compound; symmetry; functional; result; experiment
Tl4SnI6; Pbam; r2SCAN+rVV10; "mass per unit volume 6.63 g/cm³; ΔE vs. competing phases -5 meV/atom; atomization energy per atom 2.62 eV/atom"; -
tetragonal ordered Hf₀.₅Zr₂Ti₀.₅Si₂; P4/m; r2SCAN; "mass per unit volume 6.44 g/cm³; ΔE vs. competing phases 14 meV/atom; atomization energy per atom 6.15 eV/atom; density of states at the Fermi energy 0.57 per eV per atom"; -
monoclinic Pb₂V₃O₉ (lead vanadium oxide); Cc; r2SCAN+U; "mass per unit volume 6.17 g/cm³; ΔE vs. competing phases 5 meV/atom"; -
monoclinic RhSnS (rhodium tin sulfide); P2₁/c; r2SCAN; "mass per unit volume 7.49 g/cm³; ΔE vs. competing phases -5 meV/atom; atomization energy per atom 4.49 eV/atom"; -
monoclinic Pr₂IrSi₂ (praseodymium iridium silicide); C2/m; r2SCAN; "mass per unit volume 7.98 g/cm³; ΔE vs. competing phases 39 meV/atom; density of states at the Fermi energy 0.37 per eV per atom"; -
Sr2Au3Si; Pmm2; r2SCAN; "mass per unit volume 8.87 g/cm³; ΔE vs. competing phases 31 meV/atom; atomization energy per atom 3.82 eV/atom; density of states at the Fermi energy 0.37 per eV per atom"; -
orthorhombic Rb-Pd-Cd compound RbPdCd₃; Imma; r2SCAN+rVV10; "mass per unit volume 6.24 g/cm³; ΔE vs. competing phases 72 meV/atom; atomization energy per atom 2.02 eV/atom; density of states at the Fermi energy 0.40 per eV per atom"; -
orthorhombic BaTm₂S₄ (barium thulium sulfide); Pnma; r2SCAN; "mass per unit volume 5.74 g/cm³; ΔE vs. competing phases -79 meV/atom"; density 5.75 g/cm³ (CaFe2O4 type, X-ray density)
orthorhombic Ir-Zn-In compound IrZnIn; Pmmm; r2SCAN; "mass per unit volume 10.85 g/cm³; ΔE vs. competing phases 10 meV/atom; atomization energy per atom 3.93 eV/atom; density of states at the Fermi energy 0.27 per eV per atom"; -
tetragonal Fe-Pd-In compound FePd₆In; P4/mmm; r2SCAN; "mass per unit volume 11.05 g/cm³; ΔE vs. competing phases 18 meV/atom; atomization energy per atom 4.26 eV/atom; density of states at the Fermi energy 0.58 per eV per atom"; -
Ga15CrSi16O48; Cm; PBE0; "mass per unit volume 4.20 g/cm³; ΔE vs. competing phases 91 meV/atom"; -
cubic Cd₁₂Zn₃SiSe₁₆; I4̄3m; r2SCAN+rVV10; "mass per unit volume 5.40 g/cm³; ΔE vs. competing phases 72 meV/atom; atomization energy per atom 2.81 eV/atom"; -